PBEsol gives Ru2CoNi3Al6 in Cmmm (remark: doubtful: it includes the strain energy of another functional's geometry) a ΔHf of -0.64 eV per atom.